γ′-Cu3Al(001)/tetragonal AgLaOS(103) was studied in r2SCAN+rVV10, where its minimum interfacial distance equals 1.81 angstrom and its interface dipole equals 0.724 eV.
I4/mmm TiAl3(101) on P63mc CdS(11-20) was studied in r2SCAN+rVV10, where its minimum interfacial distance equals 2.28 angstrom and its interface dipole equals 0.0284 eV.